Computed values

atomic I adsorbed on Si-terminated CoSi2(111) precovered with 5.4 Co per nm², 1.12 nm² cell
functional: r2SCAN+rVV10//rev-vdW-DF2
remark: the same calculation in rev-vdW-DF2 missed its lab check on clean surfaces; may include the slab's own magnetism
surface binding energy of the adsorbate, Eb (negative if bound): -3.09 eV
change in adsorbate binding energy from the clean surface (positive = weakened, negative = strengthened): -0.45 eV

pristine (111) facet of Ir, ordered monolayer of the phosphonic acid C6H7O3P (R-PO(OH)2 → RPO3* + H2, R = phenyl), packing density 5.24 molecules/nm², 2 per supercell
functional: optB88-vdW on rev-vdW-DF2 geometries
remark: not checked against measurements; a thicker slab probably binds a little more strongly
energy of reaction per attached molecule starting from the unfunctionalised substrate and the gas (negative if downhill): -1.52 eV